According to r2SCAN meta-GGA, an In atom (bonded to 6 O; 3.55 Å from the defect) at an O vacancy holding two H (charge 0; as two H on metals; the missing O was bonded to 1 In, 1 Ga and 1 Zn; nearest metals Ga at 2.0 Å, Zn at 2.2 Å, In at 2.2 Å, Ga at 3.0 Å and Zn at 3.7 Å) in a-InGaZnO4 at a low density of 4.75 g/cm³ (remark: not checked against measurements; a learned potential made the glass; with the core hole its sign may differ) has an initial-state In 1s binding-energy shift (relative to its element's mean in the defect-free film) of -0.08 eV and an initial-state In 1s binding-energy shift (relative to the same atom without the defect) of -0.01 eV.